DFT results

According to DFT-r2SCAN, a neutral arsenic antisite on the silicon site (site 2 of 3) in a sheet of silicon arsenide (36-atom cell) has a work function of 4.07 eV.
According to DFT-PBEsol, the (110) surface of cubic palladium nickel antimonide (PdNiSb) (F-43m) (8.3 Å film) has a work function of 4.83 eV.
According to rVV10, a tetragonal intermetallic MgNb2Ir3(110) slab (P4/mmm) (8.2 Å film) has a work function of 4.63 eV.
According to DFT-HSE06, the (100) surface of tetragonal cerium rhodium germanide (CeRh2Ge2) (I4/mmm) (8.2 Å film) (remark: doubtful) has a work function of 4.00 eV.
At the HSE03 level, the (100) surface of orthorhombic ruthenium tungsten oxide (RuWO5) (Pmma) (3.8 Å film) (remark: doubtful: the k-mesh, or the interpolation on it, may be too coarse) shows a work function of 4.81 eV.
At the MS-PBEl level, a cubic intermetallic MgPtAgGa(110) slab (F-43m) (11.1 Å film) shows a work function of 4.37 eV.
According to BLYP, a (100) film of BaPdSn3 (about 10 Å thick, with Au for the outermost Pd) has a work function of 3.03 eV.
At the DFT-r2SCAN level, the (100) surface of Co2PtNi3Al6 (P2/m) (6.1 Å film) shows a work function of 4.70 eV.
According to DFT-r2SCAN, the (110) surface of tetragonal manganese iron boride (MnFe2B) (I-4) (11.8 Å film) has a work function of 4.03 eV.
At the DFT-r2SCAN level, a CaCl2-type platinum dioxide(110) slab (12.7 Å film) shows a work function of 7.01 eV.
At the r2SCAN+rVV10 level, the (11-20) surface of trigonal lanthanum bismuth telluride (La3Bi2Te) (P-3m1) (9.2 Å film) shows a work function of 3.23 eV.
At the MS-B86bl level, a sheet of tin copper oxide (Sn3CuO4) (remark: doubtful) shows a work function of 4.46 eV.
At the DFT-HSE06 level, a tetragonal intermetallic Ag7Cu(110) slab (P4/mmm) (6.1 Å film) shows a work function of 4.05 eV.
At the DFT-PBEsol level, a tetragonal intermetallic PtCu3(100) slab (I4/mmm) (5.6 Å film) shows a work function of 5.06 eV.
According to DFT-HSE06, an orthorhombic intermetallic V6W5Mo(001) slab (Immm) (6.4 Å film) has a work function of 5.03 eV.
According to DFT-HSE06, the (110) surface of cubic copper tin antimonide (CuSnSb) (F-43m) (9.1 Å film) has a work function of 4.52 eV.
At the r2SCAN+SOC level, a tetragonal intermetallic Ba5CaMg4(101) slab (P4/mmm) (12.7 Å film) shows a work function of 2.67 eV.
At the DFT-HSE06 level, an orthorhombic intermetallic Ta5Co(010) slab (Cmmm) (13.3 Å film) shows a work function of 4.76 eV.
At the DFT-HSE06 level, an orthorhombic intermetallic Y6Rh5Pd(010) slab (Cmmm) (7.2 Å film) shows a work function of 3.53 eV.
At the DFT-r2SCAN level, an orthorhombic intermetallic CoPt3Ni2(010) slab (Cmmm) (11.4 Å film) shows a work function of 5.19 eV.
According to DFT-PBEsol, a neutral S vacancy (next to 1 Ta and 2 W) in a sheet of TaW2SnS8 (36-atom cell) has a work function of 5.84 eV.
According to r2SCAN+SOC, the (100) surface of tetragonal lanthanum platinum germanide (LaPtGe3) (I4mm) (9.0 Å film) has a work function of 3.88 eV.
At the DFT-PBEsol level, a rhombohedral intermetallic Ag2Cu4Al(11-20) slab (R3m) (5.5 Å film) shows a work function of 4.29 eV.
At the r2SCAN+rVV10 level, the (100) surface of Ca2MgNi2 (Immm) (8.3 Å film) shows a work function of 3.18 eV.
According to DFT-HSE06, a (110) film of intermetallic Nb2WMo (about 9 Å thick) has a work function of 4.62 eV.
At the DFT-HSE06 level, a rhombohedral intermetallic CoPtNiAl(11-20) slab (R3m) (6.7 Å film) (remark: doubtful) shows a work function of 4.59 eV.
According to GAM, a tetragonal intermetallic Mg4ScZn5(110) slab (P4/mmm) (9.2 Å film) has a work function of 3.65 eV.
According to DFT (LDA), the (110) surface of cubic cesium thallium manganese chloride (Cs2TlMnCl6) (Fm-3m) (11.2 Å film) has a work function of 5.33 eV.
According to DFT-r2SCAN, a monoclinic MoSi3C4(010) slab (Cm) (6.1 Å film) has a work function of 4.55 eV.
At the TASK level, a silicon atom occupying an antimony lattice site in a sheet of SbSe2 (1 in 12) shows a work function of 5.29 eV.
At the DFT-PBEsol level, a hexagonal intermetallic Hf6GaBi2(10-10) slab (P-62m) (13.1 Å film) shows a work function of 3.87 eV.
At the DFT-r2SCAN level, an orthorhombic intermetallic SrCa2Ir(001) slab (Cmcm) (4.6 Å film) shows a work function of 2.68 eV.